- InScZnO4 (R3m): GGA-PBEsol direction-averaged hole mass m_h (harmonic mean) 1.891 m₀